First-principles data

the aqueous oxidation of the Si-Si bond of SiH(SiH3)2-SiH3 (a cluster model of silicon) by HO2⁻, no further explicit waters, etchant at 1 mol/L, multistep oxidation by LC-ωPBE-D3(BJ)/SMD//B3LYP-D4 (remark: this method missed its lab check; the change with temperature is unreliable; with so few waters the barrier may be far off) => log10 of the reaction rate per bond in 1/s from the Eyring equation at 80 °C with 1 M etchant 5.5
HfO₂(1̄11) (monoclinic, clean surface), C atom (in C2H6N; bonded to 3 H and N; one of 2 alike) of the adsorbed product of the step ZrCp(NMe2)3 → Zr(C5H5)(NMe2)2* + NMe2*, at a coverage of 0.76/nm² by r²SCAN ΔSCF on r²SCAN+rVV10 geometries (remark: not checked against measurements; the product may have lower forms) => C 1s BE shift vs. C bonded to 3 H and N in ZrCp(NMe2)3(g) -0.51 eV, initial-state part of the C 1s shift (relative to C bonded to 3 H and N in gaseous ZrCp(NMe2)3) 0.54 eV, screening contribution to the C 1s CLS vs. C bonded to 3 H and N in gas-phase cyclopentadienyl tris(dimethylamido)zirconium -1.05 eV
clean anatase-phase TiO₂ (101), band of the Mo-O stretch of O bonded to Mo (one mode per cell) at the reacting site after the step MoO2Cl* → MoO2* + Cl* (earlier: MoO2Cl2 dissociates at its bond to Cl), computational cell 1.2 nm² in area by PBEsol (remark: the product may have lower forms) => mean length of the bonds involved in the stretch 1.678 Å
CH₃* on CH₂CHCH₂-precovered Mo(321), 2.7 CH₂CHCH₂ nm⁻², slab area 1.11 × 10⁻¹⁴ cm² per cell by r²SCAN+rVV10//rev-vdW-DF2 (remark: the same calculation in rev-vdW-DF2 missed its lab check on clean surfaces) => binding energy to the surface (negative if bound) -2.42 eV, adsorption energy difference from the bare surface (positive if weaker) 0.40 eV
Pt(111) (clean surface), O atom (in C5MoO5; bonded to C; O-C 1.13 Å) of reacted Mo(CO)6 (split into C5MoO5 (on Pt) and CO (on Pt)), at a coverage of 0.94/nm² by r²SCAN ΔSCF on r²SCAN+rVV10 geometries (remark: not checked against measurements; other products may be lower) => initial-state part of the O 1s shift (relative to O bonded to C in gaseous hexacarbonylmolybdenum, after adding the adsorbate-free surface's work function) 0.96 eV
Pd(111) (clean surface), C atom (bonded to H and 2 C, and to Pd of the surface) of intact adsorbed hexafluoroacetylacetone (enol), at a coverage of 0.95/nm² by RPBE ΔSCF on r²SCAN+rVV10 geometries (remark: not checked against measurements) => core-level C 1s binding-energy shift (relative to C bonded to H and 2 C in gaseous Hhfac, after adding the adsorbate-free surface's work function) -2.21 eV
InGaZnO₄ in the R3m structure with 11.1% Mn occupancy of the Zn positions (dopant density 1.4×10²¹ cm⁻³), gallium and zinc occupying different crystal layers, neutral dopant superlattice, r2SCAN cell parameters of the undoped host, SOC excluded by LAK on r²SCAN geometries (remark: not checked against measurements; the valence band edge is ill-defined) => calculated mean energy of the second-lowest majority-spin Mn d gap level relative to the VBM 1.25 eV, calculated bottom of the second-lowest majority-spin Mn d level in the gap (above the valence band edge) 1.22 eV, calculated top of the second-lowest majority-spin Mn d level in the gap (above the valence band edge) 1.31 eV, occupancy of the second-lowest-lying majority-spin Mn d gap state 100 %, share on Mn of the second-lowest majority-spin Mn d level in the gap 70 %
water attack on the SiN_x model cluster SiF₃-NHSi(NH₂)₃ in the aqueous phase with rupture of the Si–N bond, neat H₂O, associative path, 3 added explicit H₂O by ωB97M-V/C-PCM//B3LYP-D4 (remark: this method missed its lab check; the vibrations don't confirm a saddle) => relative Gibbs energy of TS1 (Si-O formation, 25 °C, separated reactants taken as zero) 26.7 kJ/mol
interstitial H close to the interface of Al₂O₃ on the In-terminated (001) surface of InP, 4.4 Å into the amorphous Al2O3 from interface 1, the upper cation-terminated (001) face of InP against Al2O3, bonded to 1 O at charge +1, bonded to 2 Al at charge -1 by r2SCAN (remark: one site in one model; shallow levels aren't counted; its depth differs with its charge) => lowest-energy charge state over the entire InP bandgap 1 e
Al₂O₃(0001) (α phase, clean surface), C atom (bonded to H and C, and to O of the surface) of intact adsorbed C2H2, at a coverage of 0.73/nm² by r²SCAN ΔSCF on r²SCAN+rVV10 geometries => binding energy E_b of the carbon 1s level with respect to the vacuum level of the surface without adsorbates (calibrated to one measured line) 290.61 eV
aqueous [Ru(C3H4N2)2(OH)(H2O)3]²⁺, octahedral, doublet, ligand bound by 2 ring N, protonated at ring N ×2; ligand, in any protonation state: pyrazole by B3LYP-D4/C-PCM with no outer waters => shortest bond length from Ru to the ligand's ring N 2.010 Å, longest bond length from Ru to the ligand's ring N 2.036 Å, Ru–O(hydroxo) bond length 1.928 Å, min. Ru–water bond length 2.117 Å, longest Ru–O(H2O) bond 2.150 Å
carbon interfacial diffusion at the coincidence-lattice interface of Cu(111) against Ta-terminated WC-type TaN(0001), near-coincidence 4:3 cell, rotated through 30°, TaN layer under -0.6% and -0.6% in-plane strain by RPBE (remark: the same calculation in r2SCAN missed its lab check; an idealized interface; some host atoms leave their sites in the lowest form) => activation energy for diffusion along [1̄01] (including any defect formation energy) 0.36 eV, activation energy for diffusion along [12̄1] (including any defect formation energy) 0.36 eV, activation energy difference relative to bulk diffusion, along the easiest direction -0.70 eV, segregation-corrected activation energy difference, Q_gb + E_seg − Q_bulk (easiest direction) -2.74 eV